Computed values

## B<sub>2</sub>PN, 2D form
PET-MAD-S 1.6 (machine-learned potential) results
remark: doubtful: the cell and its end members may not have kept one structure
ΔE<sub>mix</sub> vs. isostructural 2D BN and 2D BP: 429.3 meV/atom

## B4P3N, sheet
MACE-MPA-0 (machine-learned potential) results
remark: doubtful: the cell and its end members may not have kept one structure
ΔE<sub>mix</sub> vs. isostructural 2D BN and 2D BP: 300.6 meV/atom